{"compound": "monoclinic C10H16N2O3Se4", "space_group": "C2/c", "system": "keeping the C10H16N2O3S4 lattice", "method": "r2SCAN+D3(BJ)", "mean distance to the closest neighbouring atom [Å]": 1.216, "average Se-site bond length (first coordination sphere) [Å]": 1.854}
{"compound": "orthorhombic AlB4Sb5", "space_group": "Imm2", "method": "DFT-PBEsol", "ΔEf [eV/atom]": 0.37}